CsGaS2-mC16 [C2/c] (+1% uniaxial strain along [010]) was studied in rev-vdW-DF2, where its computed bandgap energy equals 2.81 eV.
tetragonal Ba$_{2}$ZrPbO$_{6}$ [No. 123] was studied in DFT-PBE (remark: doubtful: it includes the strain energy of another functional's geometry), where its formation energy from the elements equals -2.47 eV atom⁻¹.
B27 TiSi (biaxial ε$_{∥}$ = +3%, (010) plane) was studied in DFT (LDA), where its D(E) averaged from about 0.2 eV below to about 0.2 eV above E$_{F}$ equals 0.378 states/eV per atom.
Within MACE-MPA-0 (machine-learned potential), Ta3W3N4 [P4mm] (+1% uniaxial strain along [110]) is found to have an energy relative to the unstrained structure of 1.558 meV/atom and a uniaxial stress σ (positive in tension) of 4.262 GPa.
Within DFT-PBEsol, InSn [P63/mmc] (+1% biaxial strain in the (11-20) plane) is found to have a V/N of 28.3 Å3/atom.
hexagonal InCuSc$_{2}$O$_{4}$ [No. 187] was studied in DFT-r2SCAN, where its V/N equals 13.5 Å3/atom.
Within HSE06@PBE, Al3P2As [P3m1] (+3.38% shear strain between [11-20] and [1-100]) is found to have a computed bandgap energy of 1.81 eV.
Within DFT-PBEsol, rhombohedral Sn$_{5}$SSe$_{4}$ [No. 166] (biaxial ε$_{∥}$ = +0.5%, (0001) plane) is found to have a V/N of 25.9 Å3/atom.